DFT results

At the r²SCAN+U level, K4ScCr2F12 (I41) shows a magnetization M of 0.00 μ_B/atom.
According to PBEsol, NdThGeP (I41md) (remark: 4f moments left out) has a magnetization M of 0.00 μ_B/atom.
According to PBE, HfTa2V6 intermetallic (I41/amd) has a magnetization M of 0.00 μ_B/atom.
According to r²SCAN, Lu3Co9In2 (Cmmm) (remark: the magnetic order is undecided) has a magnetization M of 1.01 μ_B/atom.
According to PBE, calcium ruthenium boride (CaRu6B4) (P-6m2) has a magnetization M of 0.00 μ_B/atom.
At the r²SCAN+U level, LiCrTcO4 (P4122) shows a magnetization M of 0.00 μ_B/atom.
At the PBE level, Ca2InTaO6 (P21/c) shows a magnetization M of 0.00 μ_B/atom.
At the r²SCAN+rVV10 level, Y2CuTe3I (P3m1) shows a magnetization M of 0.00 μ_B/atom.
At the r²SCAN level, thallium fluorosilicate (Tl2SiF6) (Fm-3m) shows a magnetization M of 0.00 μ_B/atom.
According to r²SCAN+rVV10, CaSb2F12 (R-3) has a magnetization M of 0.00 μ_B/atom.
At the r²SCAN+D3 level, Ca(OH)Cl·5H2O (P1) shows a magnetization M of 0.00 μ_B/atom.
According to r²SCAN, potassium copper sulfide (K2Cu8S7) (P3m1) has a magnetization M of 0.00 μ_B/atom.